DFT results

With PET-OMat, anharmonic (SCPH), static frequency at 300 K, on a structure that the potential relaxed and DFT didn't, we obtain for Ba4BN3H2 (R-3m) (temperature: 300) a static ω(Γ) of the lowest optical branch at room temperature (SCPH, MLIP) of 20 cm⁻¹.

With PET-OMAD, anharmonic (SCPH), static frequency at 300 K (on a structure that the potential relaxed and DFT didn't), we obtain for CsI (Fm-3m) (temperature: 300) a static ω(Γ) of the lowest optical branch at room temperature (SCPH, MLIP) of 52 cm⁻¹.